With r2SCAN+rVV10, we obtain for NaCl-type neodymium monotelluride (species: Nd Te) an energy to give off solid Nd of 1.14 eV per Nd atom, a weight loss as neodymium in the first decomposition step of 8.8 %, a tellurium release energy referenced to solid Te of 3.28 eV per Te atom and a weight loss as tellurium in the first decomposition step of 15.6 %.